* clean cubic TaN(100) in a distorted geometry, surface Ta atom (bonded to 5 N, and to C of the adsorbate; 0.5 Å below the adsorbate-free surface's top heavy atom; one of 2 alike) beside reacted InMe3 (split into CH3In (on Ta) and 2 × CH3 (on Ta)), adsorbed at a surface density of 0.65 × 10¹⁴ per cm²: RPBE ΔSCF on r2SCAN+rVV10 geometries (remark: its lab check passed, but had no case like this; the thin slab distorts; the surface is metastable, as it has a lower form; the slab is probably too thin, so it may be 0.4 eV off; other products may be lower) Ta 4f7/2 CLS relative to the substrate component -0.24 eV